Zr3TiS8 (R-3m) by DFT (PBEsol) -> mixing enthalpy with respect to Fd-3m TiS2 and Fd-3m ZrS2 10.80 meV per atom